DFT results

formula	symmetry	theory	magnetic moment per atom [μ_B/atom]
ZrNbO3N	P21	HSE06	0.0
Pb4MgSeS4	I4/m	r2SCAN+rVV10	0.0